Calculated properties

## Zr3GaN (Cmcm)
DFT (PBEsol) results
K_0: 153 GPa

## Be2SnGeP4 (I-4)
DFT (PBEsol) results
K_0: 83 GPa

## F6 K2 Mg1 Zn1 (Fm-3m)
DFT (PBEsol) results
K_0: 76 GPa

## Hf3LiAl2 (P4/mmm)
PET-MAD-S 1.6 (machine-learned potential) results
K_0: 103 GPa

## Bi1 Ca2 O6 Ta1 (R-3)
SevenNet-0 (machine-learned potential) results
K_0: 127 GPa

## Ge4 Si3 Sn5 (P3m1)
DFT (PBEsol) results
K_0: 57 GPa

## TaV2S5Se (P3m1)
r2SCAN+D3(BJ) results
remark: doubtful
K_0: 50 GPa

## Be4 K1 Li2 Na1 P3 Sb1 (Cm)
DFT (PBEsol) results
K_0: 47 GPa

## B3 Rh2 (P63/mmc)
PET-OMat-S (machine-learned potential) results
K_0: 253 GPa

## Ba2 S2 Te2 Ti1 (I4/mmm)
DFT (PBEsol) results
K_0: 50 GPa

## Mg2 Pt1 Zn1 (P4/mmm)
hybrid DFT (HSE06) results
K_0: 90 GPa

## C3 V2 W1 (Amm2)
DFT (PBEsol) results
K_0: 329 GPa